ordered TaW0.8Mo0.2 in No. 123 / HSE (remark: doubtful: it includes the strain energy of another functional's geometry) / ΔHf -0.1 eV/atom
La2Sc2Ge2N (100) surface in No. 139, d_slab = 6.5 Å / HSE / vacuum work function 3.2 eV
YScSi (001) surface in No. 139, d_slab = 7.6 Å / PET-OMat-S (machine-learned potential) / specific surface energy 0.7 J m⁻²
Sc3Ru2Au (110) surface in No. 123, d_slab = 9.2 Å / HISS / vacuum work function 4.0 eV
MoN in No. 194, neutral vacancy on the Mo sublattice (V(Mo)) (site 2 of 2), 32-site supercell / GGA-PBEsol / N(E) within ~0.4 eV of EF 0.394 states/eV per atom
InSbO3 in No. 160 / GGA-PBEsol / cell length a 5.942 angstrom / c-axis lattice parameter 7.700 angstrom / density 6.020 g/cc / nearest-neighbor distance averaged over all atoms 2.026 angstrom / shortest interatomic distance 2.009 angstrom
NiGaAlO4 in No. 74, Sn on the Ga site (Sn(Ga)), substituted fraction x = 1/4 / HLE17 (remark: not the ground state; doubtful) / cell spin magnetic moment 7.069 Bohr magnetons
CsBC2F8 in P21/m, (010) surface, 7.5 Å film / AM05 / ionisation energy 7.0 eV
Cu2SiSe3 in Cc / GGA-PBEsol / calculated E_gap 0.3 eV
SrAl2Ge2O8 (10-11) surface in No. 147, d_slab = 11.9 Å / sX-LDA / calculated smallest direct gap 3.360 eV
SrZn2Al6 in No. 123, La on the Sr site (La(Sr)), substituted fraction x = 1/4 / GGA-PBEsol / energy of substitution -0.6 eV
TiNi4 in I4/m, (110) surface, 11.9 Å film / WC (remark: doubtful: it includes the strain energy of another functional's geometry) / specific surface energy 2.9 J m⁻²